DFT results

PtSeTe in P-3m1 was studied in vdW-DF-cx, where its theoretical band gap equals 0.00 eV.
NaO2Cl in C2/c (+1% uniaxial strain along [001]) was studied in DD-RSH-CAM, where its theoretical band gap equals 7.30 eV.
Within r2SCAN+SOC, InTiZr in I4mm is found to have a theoretical band gap of 0.00 eV.
IrRh2V3 in C2/m was studied in OFR2, where its theoretical band gap equals 0.00 eV.
Within HSE06, Ti2NbC2Si in P-6m2 is found to have a theoretical band gap of 0.00 eV.
Te2V3 in I4/mmm was studied in HSE06, where its theoretical band gap equals 0.00 eV.
Ru3Sc2Sn in Cmmm was studied in HSE06, where its theoretical band gap equals 0.00 eV.
Within HSE06, AlAu2Cu9 in P-3m1 is found to have a theoretical band gap of 0.00 eV.